| Crystal | Case | Theory | Remark | Average ion-clamped dielectric constant ε_∞ |
|---|---|---|---|---|
| (Sc, V) co-doped monoclinic HfO2 (P21/c) with 9.38% Sc and 9.38% V on the cation sites | zero external stress, random alloy modelled by one Hf26Sc3V3O64 SQS | DFT (r2SCAN) | not checked against measurements | 4.89 |
| polar orthorhombic (Pca21) HfO2 with Sr on 3.12% of the cation sites and Nb on 6.25% of the cation sites | stress-free, one quasi-random Hf29Nb2SrO64 cell | r2SCAN+rVV10 | not checked against measurements | 4.83 |
| polar Pca2₁ phase of Hf0.5Zr0.5O2 with 3.12 cat.% Ba and 3.12 cat.% W | zero external stress, random alloy modelled by one Hf15Zr15BaWO64 SQS | r2SCAN+rVV10 | not checked against measurements | 4.95 |
| tetragonal (P42/nmc) Hf0.5Zr0.5O2 with Sn on 6.25% of the cation sites | clamped to the polar phase's (111) plane at +2% biaxial strain, in its own lowest orientation, one quasi-random Hf15Zr15Sn2O64 cell | DFT (PBEsol) | not checked against measurements; the tetragonal cell is distorted, and is tetragonal only on average | 5.26 |
| Pca2₁ Hf0.5Zr0.5O2 with 12.5% Y on cation sites and 6.25% F on anion sites | zero external stress, random alloy modelled by one Hf14Zr14Y4O60F4 SQS | r2SCAN+rVV10 | not checked against measurements | 4.65 |
| polar orthorhombic (Pca21) Hf0.75Zr0.25O2 with Gd on 12.5% of the cation sites and compensating vacancies on 3.12% of the O sites | zero external stress, random alloy modelled by one Hf21Zr7Gd4O62 SQS | hybrid DFT (HSE06) | not checked against measurements | 4.37 |
| Hf0.5Zr0.5O2 in the tetragonal P42/nmc phase with 6.25% magnesium and 6.25% tungsten substitution on the cation sublattice | zero external stress, random alloy modelled by one Hf14Zr14Mg2W2O64 SQS | DFT (PBEsol) | not checked against measurements; the tetragonal cell is distorted, and is tetragonal only on average | 5.32 |
| monoclinic P21/c Hf0.25Zr0.75O2 with 6.25% cation-site Al doping and 1.56% of O sites vacant for charge compensation | zero external stress, random alloy modelled by one Zr23Hf7Al2O63 SQS | r2SCAN+rVV10 | not checked against measurements | 4.69 |
| polar Pca2₁ phase of HfO2 with 6.25 cat.% Sr and 6.25 cat.% W | zero external stress, random alloy modelled by one Hf28Sr2W2O64 SQS | DFT (r2SCAN) | not checked against measurements | 4.79 |
| polar Pca2₁ phase of HfO2 with 6.25 cat.% Y and 3.12 cat.% Mo | zero external stress, random alloy modelled by one Hf29Y2MoO64 SQS | DFT (LDA) | not checked against measurements | 5.29 |
| monoclinic P21/c HfO2 with 12.5% cation-site Ho doping and 3.12% of O sites vacant for charge compensation | zero external stress, random alloy modelled by one Hf28Ho4O62 SQS | DFT (r2SCAN) | not checked against measurements | 4.44 |
| polar Pca2₁ phase of HfO2 with 12.5 cat.% Y and 6.25 cat.% Mo | zero external stress, random alloy modelled by one Hf26Y4Mo2O64 SQS | DFT (LDA) | not checked against measurements | 5.36 |
| polar orthorhombic (Pca21) Hf0.5Zr0.5O2 with Ho on 18.8% of the cation sites and compensating vacancies on 4.69% of the O sites | zero external stress, random alloy modelled by one Hf13Zr13Ho6O61 SQS | r2SCAN+rVV10 | not checked against measurements; the polar phase is strongly distorted; a more distorted form of the stress-free polar phase is lower | 4.69 |
| polar orthorhombic (Pca21) Hf0.5Zr0.5O2 with Tb on 6.25% of the cation sites and compensating vacancies on 1.56% of the O sites | zero external stress, random alloy modelled by one Hf15Zr15Tb2O63 SQS | DFT (PBEsol) | not checked against measurements | 5.26 |
| tetragonal (P42/nmc) Hf0.5Zr0.5O2 with Mg on 3.12% of the cation sites, compensating vacancies on 1.56% of the O sites and uncompensated vacancies on 1.56% of the O sites | stress-free, one quasi-random Zr16Hf15MgO62 cell | r2SCAN+rVV10 | not checked against measurements; the cell is held, and may deform if free; the atoms moved further after the cell was relaxed, which leaves some stress | 5.05 |
| (Zn, W) co-doped monoclinic Hf0.5Zr0.5O2 (P21/c) with 6.25% Zn and 6.25% W on the cation sites | zero external stress, random alloy modelled by one Hf14Zr14Zn2W2O64 SQS | DFT (PBEsol) | not checked against measurements | 5.30 |